First-principles data

1. amorphous Ga-Zn-O with Ga:Zn = 2:1, Ga atom (bonded to 5 O; 2.40 Å from the defect) at interstitial H (charge -1; as a hydroxyl; nearest metals Ga at 2.4 Å, Zn at 2.4 Å, Zn at 2.5 Å, Ga at 3.0 Å and Ga at 3.4 Å): HSE06 on r2SCAN geometries (remark: such values missed their lab check; a learned potential made the glass; metals trap two of the electrons; includes a lasting rearrangement of the glass) quadrupole coupling C_Q of ⁷¹Ga 32.5 MHz
2. amorphous form of Ga<sub>2</sub>O<sub>3</sub>, Ga atom (bonded to 4 O at 1.85 to 1.92 Å), quenched structure 6, no defects: HSE06 on r2SCAN geometries (remark: such values missed their lab check; a learned potential made the glass) quadrupole coupling C_Q of ⁷¹Ga 7.7 MHz
3. non-crystalline In–Ga–Zn oxide with [In]:[Ga]:[Zn] = 2:3:1, Ga atom (bonded to 4 O; to 5 O without the defect; 3.87 Å from the defect) at an O vacancy (charge 0; the missing O was bonded to 2 In and 2 Ga; nearest metals In at 1.9 Å, Ga at 1.9 Å, Ga at 2.4 Å, In at 2.4 Å and In at 3.6 Å): HSE06 on r2SCAN geometries (remark: such values missed their lab check; a learned potential made the glass) quadrupole coupling C_Q of ⁷¹Ga 29.5 MHz
4. non-crystalline In–Ga–Zn oxide with [In]:[Ga]:[Zn] = 1:4:1, Ga atom (bonded to 4 O at 1.83 to 1.89 Å) (the lower in coupling of 2 such), quenched structure 3, no defects: HSE06 on r2SCAN geometries (remark: such values missed their lab check; a learned potential made the glass) quadrupole coupling C_Q of ⁷¹Ga -19.2 MHz
5. amorphous In-Ga oxide (In:Ga = 1:5), Ga atom (bonded to 4 O and 1 H; to 4 O without the defect; 1.94 Å from the defect) at an O vacancy with one H 4.1 Å away (charge +1; as H on metal; the missing O was bonded to 3 Ga; the metals nearest to the vacant site are Ga at 2.2 Å, Ga at 2.6 Å, Ga at 2.9 Å, Ga at 3.1 Å and Ga at 3.1 Å): r2SCAN (remark: such values missed their lab check; a learned potential made the glass) quadrupole coupling C_Q of ⁷¹Ga -20.7 MHz, field-gradient asymmetry η 0.66
6. amorphous In-Ga oxide (In:Ga = 1:2), Ga atom (bonded to 4 O at 1.83 to 1.87 Å), defect-free, quenched sample 5: r2SCAN (remark: such values missed their lab check; a learned potential made the glass) quadrupole coupling C_Q of ⁷¹Ga 26.3 MHz, field-gradient asymmetry η 0.32